DFT results

DFT (r2SCAN) gives K$_{4}$BiIn$_{3}$O$_{8}$ [No. 166] a mean electron mass of 0.54 m_e.